Computed values

orthorhombic ordered In0.8Al0.2P (space group #44)
functional: HSE03
electron effective mass: 0.11 m_0

trigonal BaMgPH (space group #156)
functional: GGA-PBEsol
electron effective mass: 0.30 m_0

triclinic ordered ZnSn0.5Si0.5Sb0.5As1.5 (space group #1)
functional: r²SCAN
remark: doubtful
electron effective mass: 0.06 m_0

monoclinic Na5HBr3F (space group #8)
functional: r²SCAN
electron effective mass: 0.76 m_0

Cu2CdGeS4 (space group I-42m)
functional: TASK
electron effective mass: 0.21 m_0

Zn2Cd3SSe4 (space group Imm2)
functional: GLLB-SC
electron effective mass: 0.11 m_0

rhombohedral Y2LuAlS6 (space group #146)
functional: GGA-PBEsol
electron effective mass: 1.07 m_0

Ba2SrPbTe2S2 (space group P2/m)
functional: AM05
remark: doubtful
electron effective mass: 0.48 m_0

cubic InHgF3 (space group #221)
functional: mBJ
electron effective mass: 0.99 m_0

monoclinic Cs2KH6N3 (space group #8)
functional: revTPSS
electron effective mass: 0.43 m_0

Sc3In3BN7 (space group R3m)
functional: r²SCAN
electron effective mass: 0.37 m_0

cubic VMnAl2 (space group #216)
functional: HISS
electron effective mass: 0.62 m_0

Ga2SiSe (space group I-42d)
functional: r2SCAN+D3(BJ)
electron effective mass: 0.19 m_0

rhombohedral ScInS2 (space group #166)
functional: HSE
electron effective mass: 0.67 m_0

monoclinic SrYScTe4 (space group #10)
functional: GGA-PBEsol
electron effective mass: 0.35 m_0

trigonal BaMg5P4 (space group #164)
functional: GGA-PBEsol
electron effective mass: 0.41 m_0